{"compound": "SiH3(NEt2) adsorbed on amorphous Al2O3 with 7.2 OH per nm²", "system": "0.90 intact molecules per nm²", "method": "r²SCAN+rVV10", "remark": "one small patch, and a learned potential made the glass; the surface is metastable, as it has a lower form", "surface deformation energy [eV]": 0.75, "energy cost of distorting the adsorbate from its free geometry to its adsorbed geometry [eV]": 0.37, "interaction energy (E_int) of the distorted fragments, adsorbate and surface [eV]": -2.32, "nonlocal correlation contribution to the adsorption energy (dispersion) [eV]": -0.51}
{"compound": "atomic F adsorbed on α-cristobalite SiO2(101) with 4.9 NH2 per nm²", "system": "0.61/nm² coverage", "method": "r²SCAN+rVV10", "remark": "the surface is metastable, as it has a lower form; at best metastable, as a reacted form is lower in r2SCAN+rVV10", "surface deformation energy [eV]": 3.96, "interaction energy (E_int) of the distorted fragments, adsorbate and surface [eV]": -5.76, "nonlocal correlation contribution to the adsorption energy (dispersion) [eV]": -0.10, "change in zero-point energy upon adsorption [eV]": 0.07, "top harmonic vibrational wavenumber of the adsorbate [cm⁻¹]": 786}
{"compound": "clean NiSi(010) with adsorbed CF3, face indexed in Pnma with b the shortest axis", "system": "0.89 intact molecules per nm²", "method": "r²SCAN+rVV10", "remark": "the thin slab distorts; the surface is metastable, as it has a lower form; at best metastable, as a reacted form is lower in r2SCAN+rVV10", "surface deformation energy [eV]": 0.05, "energy cost of distorting the adsorbate from its free geometry to its adsorbed geometry [eV]": 0.24, "interaction energy (E_int) of the distorted fragments, adsorbate and surface [eV]": -3.00, "nonlocal correlation contribution to the adsorption energy (dispersion) [eV]": -0.21, "change in zero-point energy upon adsorption [eV]": 0.03, "top harmonic vibrational wavenumber of the adsorbate [cm⁻¹]": 1126}
{"compound": "atomic sulfur on chlorine-terminated silicon (100) (2×1) with one chlorine per dimer atom", "system": "0.85/nm² coverage", "method": "r²SCAN+rVV10", "remark": "a bond of the surface opens", "surface deformation energy [eV]": 1.81, "interaction energy (E_int) of the distorted fragments, adsorbate and surface [eV]": -6.02, "nonlocal correlation contribution to the adsorption energy (dispersion) [eV]": -0.22, "change in zero-point energy upon adsorption [eV]": 0.05, "top harmonic vibrational wavenumber of the adsorbate [cm⁻¹]": 537}
{"compound": "Si(OEt)4 adsorbed on 4H-SiC(0001), with one OH on each top Si atom", "system": "0.56 intact molecules per nm²", "method": "r²SCAN+rVV10", "remark": "an idealized termination", "surface deformation energy [eV]": 0.20, "energy cost of distorting the adsorbate from its free geometry to its adsorbed geometry [eV]": 0.12, "interaction energy (E_int) of the distorted fragments, adsorbate and surface [eV]": -1.25, "nonlocal correlation contribution to the adsorption energy (dispersion) [eV]": -0.61}
{"compound": "acetic acid adsorbed on bare CoSi2(111), ending in a Si-Co-Si trilayer", "system": "0.91 intact molecules per nm²", "method": "r²SCAN+rVV10", "remark": "at best metastable, as a reacted form is lower in r2SCAN+rVV10", "surface deformation energy [eV]": 0.06, "energy cost of distorting the adsorbate from its free geometry to its adsorbed geometry [eV]": 0.34, "interaction energy (E_int) of the distorted fragments, adsorbate and surface [eV]": -1.44, "nonlocal correlation contribution to the adsorption energy (dispersion) [eV]": -0.26}
{"compound": "SiMe4 adsorbed on bare Ti(0001)", "system": "0.84 intact molecules per nm²", "method": "r²SCAN+rVV10", "remark": "the slab's magnetism is unchecked; the slab's magnetism is probably much exaggerated", "surface deformation energy [eV]": 0.06, "energy cost of distorting the adsorbate from its free geometry to its adsorbed geometry [eV]": 0.03, "interaction energy (E_int) of the distorted fragments, adsorbate and surface [eV]": -0.49, "nonlocal correlation contribution to the adsorption energy (dispersion) [eV]": -0.31}
{"compound": "ZrCl4 on Ir(111) precovered with 0.25 ML O in fcc sites, (2×2) cell", "system": "0.98 intact molecules per nm²", "method": "r²SCAN+rVV10", "surface deformation energy [eV]": 0.31, "energy cost of distorting the adsorbate from its free geometry to its adsorbed geometry [eV]": 1.50, "interaction energy (E_int) of the distorted fragments, adsorbate and surface [eV]": -4.36, "nonlocal correlation contribution to the adsorption energy (dispersion) [eV]": -0.80, "change in zero-point energy upon adsorption [eV]": 0.02, "top harmonic vibrational wavenumber of the adsorbate [cm⁻¹]": 392}
{"compound": "SiCl4 on the clean rutile SnO2(110) surface", "system": "0.78 intact molecules per nm²", "method": "r²SCAN+rVV10", "remark": "at best metastable, as a reacted form is lower in r2SCAN+rVV10", "surface deformation energy [eV]": 0.04, "energy cost of distorting the adsorbate from its free geometry to its adsorbed geometry [eV]": 0.05, "interaction energy (E_int) of the distorted fragments, adsorbate and surface [eV]": -1.01, "nonlocal correlation contribution to the adsorption energy (dispersion) [eV]": -0.44, "change in zero-point energy upon adsorption [eV]": 0.02, "top harmonic vibrational wavenumber of the adsorbate [cm⁻¹]": 653}
{"compound": "Zr(NEtMe)4 adsorbed on fluorinated monoclinic ZrO2(-111), with 18.0 F per nm²", "system": "0.75 intact molecules per nm²", "method": "r²SCAN+rVV10", "remark": "the surface is metastable, as it has a lower form; a bond of the surface opens", "surface deformation energy [eV]": 2.67, "energy cost of distorting the adsorbate from its free geometry to its adsorbed geometry [eV]": 1.78, "interaction energy (E_int) of the distorted fragments, adsorbate and surface [eV]": -6.53, "nonlocal correlation contribution to the adsorption energy (dispersion) [eV]": -0.77}
{"compound": "AlMe3 adsorbed on Si0.5Ge0.5(100), with OH on each dimer's Si and H on its Ge, on alternate sides of the row", "system": "0.82 intact molecules per nm²", "method": "r²SCAN+rVV10", "remark": "one random arrangement of the alloy; at best metastable, as a reacted form is lower in r2SCAN+rVV10", "surface deformation energy [eV]": 0.14, "energy cost of distorting the adsorbate from its free geometry to its adsorbed geometry [eV]": 0.25, "interaction energy (E_int) of the distorted fragments, adsorbate and surface [eV]": -1.81, "nonlocal correlation contribution to the adsorption energy (dispersion) [eV]": -0.32}
{"compound": "AlMe3 adsorbed on hydroxylated wurtzite ZnO(0001), with 5.6 bridging OH per nm²", "system": "0.92 intact molecules per nm²", "method": "r²SCAN+rVV10", "remark": "partly dissociated, with a bond stretched by over 18%; the slab has an unscreened polarization field; at best metastable, as a reacted form is lower in r2SCAN+rVV10; a bond of the surface opens", "surface deformation energy [eV]": 2.12, "energy cost of distorting the adsorbate from its free geometry to its adsorbed geometry [eV]": 3.10, "interaction energy (E_int) of the distorted fragments, adsorbate and surface [eV]": -7.53, "nonlocal correlation contribution to the adsorption energy (dispersion) [eV]": -0.43}
{"compound": "AlMe2Cl adsorbed on fluorinated bixbyite Y2O3(111), with 3.1 bridging F per nm²", "system": "0.52 intact molecules per nm²", "method": "r²SCAN+rVV10", "surface deformation energy [eV]": 0.47, "energy cost of distorting the adsorbate from its free geometry to its adsorbed geometry [eV]": 0.80, "interaction energy (E_int) of the distorted fragments, adsorbate and surface [eV]": -4.30, "nonlocal correlation contribution to the adsorption energy (dispersion) [eV]": -0.38}
{"compound": "Al(CH3)2Cl/TiN(100) (clean surface)", "system": "0.86 intact molecules per nm²", "method": "r²SCAN+rVV10", "surface deformation energy [eV]": 0.31, "energy cost of distorting the adsorbate from its free geometry to its adsorbed geometry [eV]": 0.79, "interaction energy (E_int) of the distorted fragments, adsorbate and surface [eV]": -3.50, "nonlocal correlation contribution to the adsorption energy (dispersion) [eV]": -0.49}
{"compound": "HNEt2 adsorbed on bare Ru(0001)", "system": "coverage 0.99 per nm², intact", "method": "r²SCAN+rVV10", "surface deformation energy [eV]": 0.06, "energy cost of distorting the adsorbate from its free geometry to its adsorbed geometry [eV]": 0.15, "interaction energy (E_int) of the distorted fragments, adsorbate and surface [eV]": -1.86, "nonlocal correlation contribution to the adsorption energy (dispersion) [eV]": -0.55}
{"compound": "SiH3(NiPr2) on the 2×1 reconstructed Ge(100) surface terminated by one Cl per dimer atom", "system": "0.78 intact molecules per nm²", "method": "r²SCAN+rVV10", "remark": "at best metastable, as a reacted form is lower in r2SCAN+rVV10", "surface deformation energy [eV]": 0.00, "energy cost of distorting the adsorbate from its free geometry to its adsorbed geometry [eV]": 0.01, "interaction energy (E_int) of the distorted fragments, adsorbate and surface [eV]": -0.43, "nonlocal correlation contribution to the adsorption energy (dispersion) [eV]": -0.32}
{"compound": "H2S adsorbed on bare GaAs(110)", "system": "coverage 0.74 per nm², intact", "method": "r²SCAN+rVV10", "surface deformation energy [eV]": 0.15, "energy cost of distorting the adsorbate from its free geometry to its adsorbed geometry [eV]": 0.02, "interaction energy (E_int) of the distorted fragments, adsorbate and surface [eV]": -1.03, "nonlocal correlation contribution to the adsorption energy (dispersion) [eV]": -0.17, "change in zero-point energy upon adsorption [eV]": 0.06, "top harmonic vibrational wavenumber of the adsorbate [cm⁻¹]": 2353}
{"compound": "SiCl4/GaN(10-10), clean surface", "system": "1.01 intact molecules per nm²", "method": "r²SCAN+rVV10", "remark": "at best metastable, as a reacted form is lower in r2SCAN+rVV10", "surface deformation energy [eV]": 0.02, "energy cost of distorting the adsorbate from its free geometry to its adsorbed geometry [eV]": 0.04, "interaction energy (E_int) of the distorted fragments, adsorbate and surface [eV]": -0.71, "nonlocal correlation contribution to the adsorption energy (dispersion) [eV]": -0.35, "change in zero-point energy upon adsorption [eV]": 0.01, "top harmonic vibrational wavenumber of the adsorbate [cm⁻¹]": 635}
{"compound": "N2H4 adsorbate on a bare β-Ga2O3(010) slab", "system": "0.73 intact molecules per nm²", "method": "r²SCAN+rVV10", "remark": "the surface is metastable, as it has a lower form", "surface deformation energy [eV]": 0.46, "energy cost of distorting the adsorbate from its free geometry to its adsorbed geometry [eV]": 0.05, "interaction energy (E_int) of the distorted fragments, adsorbate and surface [eV]": -3.77, "nonlocal correlation contribution to the adsorption energy (dispersion) [eV]": -0.24, "change in zero-point energy upon adsorption [eV]": 0.14, "top harmonic vibrational wavenumber of the adsorbate [cm⁻¹]": 3499}
{"compound": "NO adsorbed on bare InP(110)", "system": "coverage 0.68 per nm², intact", "method": "r²SCAN+rVV10", "remark": "a bond of the surface opens", "surface deformation energy [eV]": 2.03, "energy cost of distorting the adsorbate from its free geometry to its adsorbed geometry [eV]": 1.94, "interaction energy (E_int) of the distorted fragments, adsorbate and surface [eV]": -4.48, "nonlocal correlation contribution to the adsorption energy (dispersion) [eV]": -0.12, "change in zero-point energy upon adsorption [eV]": 0.05, "top harmonic vibrational wavenumber of the adsorbate [cm⁻¹]": 906}
{"compound": "Ti(NMe2)4 adsorbed on bare RuAl(110)", "system": "coverage 1.00 per nm², intact", "method": "r²SCAN+rVV10", "surface deformation energy [eV]": 0.47, "energy cost of distorting the adsorbate from its free geometry to its adsorbed geometry [eV]": 1.60, "interaction energy (E_int) of the distorted fragments, adsorbate and surface [eV]": -4.92, "nonlocal correlation contribution to the adsorption energy (dispersion) [eV]": -1.18}
{"compound": "iPrOH adsorbed on fluorinated rutile TiO2(110), with 5.2 terminal F and 5.2 bridging F per nm²", "system": "0.87 intact molecules per nm²", "method": "r²SCAN+rVV10", "remark": "the surface is metastable, as it has a lower form", "surface deformation energy [eV]": 1.04, "energy cost of distorting the adsorbate from its free geometry to its adsorbed geometry [eV]": 0.06, "interaction energy (E_int) of the distorted fragments, adsorbate and surface [eV]": -1.84, "nonlocal correlation contribution to the adsorption energy (dispersion) [eV]": -0.34}
{"compound": "TiCl4/GaSb(110), clean surface", "system": "0.63 intact molecules per nm²", "method": "r²SCAN+rVV10", "surface deformation energy [eV]": 0.15, "energy cost of distorting the adsorbate from its free geometry to its adsorbed geometry [eV]": 0.64, "interaction energy (E_int) of the distorted fragments, adsorbate and surface [eV]": -1.59, "nonlocal correlation contribution to the adsorption energy (dispersion) [eV]": -0.43, "change in zero-point energy upon adsorption [eV]": 0.01, "top harmonic vibrational wavenumber of the adsorbate [cm⁻¹]": 473}
{"compound": "InMe3 adsorbed on bare AlN(10-10)", "system": "coverage 1.08 per nm², intact", "method": "r²SCAN+rVV10", "remark": "partly dissociated, with a bond stretched by over 18%; at best metastable, as a reacted form is lower in r2SCAN+rVV10", "surface deformation energy [eV]": 1.58, "energy cost of distorting the adsorbate from its free geometry to its adsorbed geometry [eV]": 3.80, "interaction energy (E_int) of the distorted fragments, adsorbate and surface [eV]": -7.96, "nonlocal correlation contribution to the adsorption energy (dispersion) [eV]": -0.49}